Computed values

Task: estimate the DFT (r2SCAN) result for Zr3NiRhCuAl3 [P-6].
Answer: states at the Fermi level per eV per atom of its element (Zr 4d) 0.49, states at the Fermi level per eV per atom of its element (Ni 3d) 0.20, states at the Fermi level per eV per atom of its element (Rh 4d) 0.22, states at the Fermi level per eV per atom of its element (Cu 3d) 0.096 and states at the Fermi level per eV per atom of its element (Al 3p) 0.17

Task: estimate the DFT (r2SCAN) result for Mn3Pd12Cu [P4/mmm].
Answer: net magnetic moment 0.0 μB/atom

Q: What does DFT (r2SCAN) give for ilmenite-type CuVO3 [R-3]?
A: The mean electron effective mass is 2.60 m_e.

Q: What does r2SCAN+rVV10 give for Ca3Se2S [Immm]?
A: The bulk modulus is 57 GPa.

Q: What does r2SCAN+SOC give for NiPdPt [Cmcm]?
A: The magnetic anisotropy constant is 0.038 MJ/m³, the magnetic anisotropy energy is 0.0099 meV per magnetic atom and the spin magnetisation is 0.46 T.

Task: estimate the r2SCAN+rVV10 result for K2HI [Pnma].
Answer: field gradient Vzz (H) 0.019 ×10²¹ V/m², field gradient's asymmetry (H) 0.04, quadrupole coupling size (H) 0.0013 MHz, highest NQR line (H) 0.001 MHz, field gradient Vzz (I) -2.24 ×10²¹ V/m² and field gradient's asymmetry (I) 0.66

Task: estimate the r2SCAN+rVV10 result for C28H18Cl6Cu2N2O16 [P-1].
Answer: net magnetic moment 0.0 μB/atom

Task: estimate the DFT (r2SCAN) result for BaMnRhAs2 [I-4m2] (remark: metallic, and in good metals electrons carry most of the heat).
Answer: bulk over shear modulus 2.06, longitudinal sound speed 3.98 km/s, transverse sound speed 2.16 km/s, mean sound speed 2.41 km/s, Debye temperature 257 K and minimum lattice thermal conductivity 0.59 W/(m K)

Q: What does DFT (r2SCAN) give for V4AuGeC2 [P-6m2] (remark: metallic, and in good metals electrons carry most of the heat)?
A: The bulk over shear modulus is 2.30, the longitudinal sound speed is 6.10 km/s, the transverse sound speed is 3.20 km/s, the mean sound speed is 3.58 km/s, the Debye temperature is 464 K and the minimum lattice thermal conductivity is 1.3 W/(m K).

Task: estimate the DFT (r2SCAN) result for LaAgSn [P6_3mc].
Answer: mean Bader basin volume (La) 23.9 Å³, mean Bader basin volume (Ag) 24.9 Å³ and mean Bader basin volume (Sn) 31.6 Å³

Task: estimate the r2SCAN+U result for LiUGeO5 [C2/c].
Answer: electrons per atom (filled shells, U 6d) 1.5, band centre from the valence band top (filled shells, U 6d) -3.96 eV, electrons per atom (filled shells, U 5f) 2.5, band centre from the valence band top (filled shells, U 5f) -1.51 eV, electrons per atom (filled shells, Ge 4s) 0.6 and band centre from the valence band top (filled shells, Ge 4s) -7.94 eV

Task: estimate the DFT (r2SCAN) result for Sr2Rh3As2 [C2/m].
Answer: elastic constant (C46) -1.8 GPa

Q: What does DFT (r2SCAN) give for BaCaTa2O7 [Immm]?
A: The volume is 14 Å³/atom.

Task: estimate the r2SCAN+rVV10 result for Y4GePTe2 [P2/m].
Answer: absorption of a small sphere in water (400 to 700 nm) 12 μm²/μm³ and absorption of a small sphere in water (700 to 1350 nm) 6.3 μm²/μm³

Task: estimate the r2SCAN+rVV10 result for KNpS3 [Pm-3m].
Answer: electrons per atom (filled shells, K 3p) 6.0, band centre from the Fermi level (filled shells, K 3p) -13.51 eV, electrons per atom (filled shells, Np 6d) 2.7, electrons per atom (filled shells, Np 5f) 3.9, band centre from the Fermi level (filled shells, Np 5f) -1.52 eV and electrons per atom (filled shells, S 3p) 4.4

Q: What does DFT (r2SCAN) give for HfZrNiRh [F-43m]?
A: The bulk modulus is 165 GPa.